| Compound | Space group | Case | Theory | Valence band maximum below the vacuum level [eV] |
|---|---|---|---|---|
| (10$\bar{1}$) triclinic CrSiF$_{6}$ surface | #2 | F-terminated, with F and F beneath, from the bulk band edges | HSE | 6.68 |